{"compound": "SrAg₂Si₂", "space_group": "I4/mmm, No. 139", "method": "DFT-r2SCAN", "dω/dP of the highest-frequency phonon [cm-1/GPa]": 9.0, "−∂ln ν/∂ln V for the topmost phonon mode": 1.69, "minimum mode Grüneisen parameter for frequencies at or above 50 cm-1": 1.48, "B0 [GPa]": 77}